Calculated properties

[HSE12] In4GeS3 (space group #139), [100] axis strained uniaxially by +2%: electronic density of states near the Fermi level (within about 0.2 eV) = 0.213 states/eV per atom, strain energy = 2.334 meV atom⁻¹, longitudinal stress in uniaxial tension (+) or compression (−) = 1.555 GPa
[r²SCAN+SOC] η-AuSn4 (space group #68), [100] axis strained uniaxially by +1.6%: electronic density of states near the Fermi level (within about 0.2 eV) = 0.417 states/eV per atom, longitudinal stress in uniaxial tension (+) or compression (−) = 0.834 GPa
[r²SCAN+SOC] In2Te (space group #63): electronic density of states near the Fermi level (within about 0.2 eV) = 0.355 states/eV per atom
[SCAN] PdAuNiSn2 (space group #156), (10-10)-plane biaxial strain: -0.5%: electronic density of states near the Fermi level (within about 0.2 eV) = 0.380 states/eV per atom